DFT results

## reaction Al(iPr-amd)Cl2* → AlCl2* + iPr-amd* on Al/Cu-terminated η2-CuAl(001) (axes b < c < a), iPr-amd: N,N'-diisopropylacetamidinate
rev-vdW-DF2 results
remark: this method puts whole depositions too far uphill
reaction energy (each species adsorbed separately): -0.10 eV

## AlCl* dissociation to Al* and Cl* on the Rh(100) surface
RPBE//rev-vdW-DF2 results
activation barrier from the adsorbed reactant: 1.04 eV
energy of the transition state relative to the gas-phase reactant: -2.27 eV

## 1T-HfS₂, Cu_Hf
hybrid DFT (HSE06) results
distance from the Cu atom to its nearest neighbour, S (charge -3): 2.29 Å
displacement of the Cu atom from the lattice site (charge -3): 0.77 Å

## otherwise H-covered Si(110), those unreacted Si-H bonds that were held in place (7 per cell) around the step Cl* + H* → HCl(g) (at two bonded surface atoms (Ge-Cl and Ge-H)), 1.3 nm² cell
finite-field PBEsol results
remark: not checked against measurements; each bond is taken as a local mode
summed infrared intensity of their stretches (before the step, field normal to the surface): 43 km/mol

## SiH₃Cl* scission to SiH₃* + Cl* on Si-terminated CoSi₂ (111) precovered by 9.9 Cl nm⁻², slab cell with a surface area of 1.12 nm²
harmonic transition-state theory on r2SCAN+rVV10//rev-vdW-DF2 results
remark: the same calculation in rev-vdW-DF2 missed its lab check on clean surfaces' barriers; the layer has a lower arrangement that the search missed; the saddle has no imaginary mode on a rigid slab; the layer rearranges into a higher form than its reference, and a lower one may exist; may include a further rebuilding of the surface; DFT didn't follow the whole path
log10 of the reaction probability per collision from the gas (300 °C, if the layer doesn't block it): -32.4

## substitutional C on the Si site near the SiO₂/4H-SiC(112̄0) interface, 2.3 Å inside the 4H-SiC as measured from interface 1, site with 4 bonds to C
hybrid DFT (HSE06) results
remark: one site in one model; one charge is only metastable; this method missed its lab check; includes rebonding
vertical level above valence band of 4H-SiC (charge +1 to 0): 1.35 eV
relaxation energy after the vertical transition (charge +1 to 0): 1.69 eV
mass-weighted displacement ΔQ between the charge states (+1/0): 3.0 amu^½ Å

## pristine Al(111), ordered monolayer of the carboxylic acid C12H24O2 (R-COOH → RCOO* + ½ H2, R = undecyl), molecules packed at 4.84 per nm², 1 to a cell
rev-vdW-DF2 results
remark: not checked against measurements; a thicker slab binds a little more weakly
reaction energy per molecule (from the uncoated surface and the gas, negative if favourable): -2.61 eV
reaction energy per area (from the uncoated surface and the gas, negative if favourable): -12.6 eV/nm²

## cubic Y₂O₃, Ni_Y, 6-fold O-coordinated Y site, mean distance 2.28 Å, total magnetic moment 1 μB for q = -2 and 0 μB for q = -3, metastable configuration for q = -2
HISS results
remark: it has rearranged away from the named sites
mass-weighted displacement ΔQ between the charge states (-2/-3): 4.09 amu^½ Å
largest displacement of an atom between the charge states (-2/-3): 0.48 Å

## third transition state in the aqueous cleavage of the Si-P bond of Si(OH)3-PH2 (a cluster model of phosphorus-doped silicon) by HF2⁻, 3 further explicit waters, etchant at 1 mol/L, associative path; at this point: H transfer
ωB97M-V/SMD//B3LYP-D4 results
intrinsic atomic orbital charge on the central Si: 1.97 e
intrinsic atomic orbital charge on the leaving P: -0.48 e

## low quartz (SiO₂), P_Si–Sn_Si, charge 0, spin 1/2, about C1 symmetry, nucleus: P with 4 O at 1.49 to 1.55 Å, part of the defect, 3.19 Å from the atom with the most spin
hybrid DFT (HSE06) results
remark: the isotropic part lacks core polarization
principal ³¹P hyperfine value (smallest in size): -3.17 MHz
principal ³¹P hyperfine value (middle in size): -4.28 MHz
principal ³¹P hyperfine value (largest in size): 5.70 MHz

## orthorhombic NiSi (space group Pnma), As_Si–C_Ni pair with C off-center, isostructural with MnP, 96 sites per supercell, pair at 1.97 Å with a nominal site separation of 2.26 Å, coordination shells sharing no host atoms, 3 silicon and 1 nickel atoms around the carbon
PBEsol on rescaled r2SCAN geometries results
remark: not checked against measurements; may include binding to the vacancy beside C; the interaction reaches far, so further shells and periodic images may matter
binding energy (positive if they attract): -0.056 eV

## hexagonal NbSi₂ (space group P6₂22), cleavage fracture on (0001) planes, C40 structure, cleaved between layers 2.19 Å apart, both surfaces terminated by Nb and Si
RPBE on rescaled r2SCAN geometries results
remark: not checked against measurements; may be of another magnetic state
relaxed work of separation (both faces together, in the 1×1 cell): 4.22 J/m²
rigid work of separation (both faces together, unrelaxed): 4.35 J/m²
peak traction (in rigid separation, estimated at r2SCAN's peak opening): 34.0 GPa

## hexagonal La2O3 (space group P-3m1), N on O's site next to N on O's site, charge +2, spin 1, on the O site with 6 La at a mean 2.73 Å and the O site with 4 La at a mean 2.39 Å, about Cs symmetry, nucleus: La with 5 O at 2.28 to 2.66 Å and 2 N at 2.47 to 3.04 Å, 3.04 Å from the atom with the most spin, mean of 2 alike
r2SCAN on HSE06 geometries results
net spin on the atom (in its Voronoi cell): 0.053 electrons

## wurtzite GaN (space group P63mc), B on Ga's site next to Fe on Ga's site, charge 0, C1 symmetry, atom: the defect's B, with 4 N as neighbours
DFT (r2SCAN) results
single-atom (Einstein) wavenumber (stiffest axis, with all other atoms held): 627 cm-1
single-atom (Einstein) wavenumber (middle axis, with all other atoms held): 621 cm-1
single-atom (Einstein) wavenumber (softest axis, with all other atoms held): 606 cm-1

## a bilayer of GaSe-type Ga2SSe (S-Ga-Ga-Se from the bottom) on H-MoTe2 sliding from AbA BccB to AbA CaaC stacking, sites lettered from the bottom, anions in capitals, strained to a common lattice
r2SCAN+rVV10 results
remark: not checked against measurements
lattice constant: 3.600 Å
biaxial strain of the H-MoTe2 layer: 1.8 %
biaxial strain of the GaSe-type Ga2SSe (S-Ga-Ga-Se from the bottom) layer: -1.76 %
magnitude of the electrostatic potential step across a lone GaSe-type Ga2SSe layer on this lattice: 0.215 V
change in the electrostatic potential step (vacuum above minus below): 55.6 mV
switchable 2D polarization (half the magnitude of the change in the vertical dipole per area): 0.246 pC/m

## the reaction CHCHCHCHCH* → CHCHCHCHC* + H* on Al/Ru-terminated RuAl(110)
r2SCAN+rVV10//rev-vdW-DF2 results
remark: not checked against measurements; the slab's lower magnetic state isn't used
reaction energy (each species adsorbed separately): -0.55 eV